{"compound": "Ni5CoGe3", "space_group": "Amm2", "method": "r2SCAN", "net moment [μB per atom]": 0.12}
{"compound": "PtSnVSe6", "space_group": "Cm", "system": "spins alternating (110) planes", "method": "HSE06+D3(BJ)", "net moment [μB per atom]": 0.00}
{"compound": "CoAg2GeSe4", "space_group": "Pmn2_1", "system": "spins parallel", "method": "r2SCAN", "net moment [μB per atom]": 0.38}
{"compound": "PtCuF6", "space_group": "P-31c", "method": "HSE06", "net moment [μB per atom]": 0.12}